Calculated properties

compound, case, theory, remark, "relative free energy of the TS (Si-O formation and Si-Cl cleavage, separated reactants = 0, 25 °C) [kJ mol⁻¹]"
the aqueous cleavage of the Si-Cl bond of Si(SiH3)3-Cl (a cluster model of silicon after a halogen's etch) by OH⁻, "no further explicit waters, etchant at 1 mol/L, direct path with no adduct", DLPNO-CCSD(T)/CBS//B3LYP-D4 plus ωB97M-V/SMD solvation, "this method missed its lab check; no saddle was found, so a constrained structure stands in for it; with so few waters the separated reactants lie too high, so the etchant seems too reactive", 23.3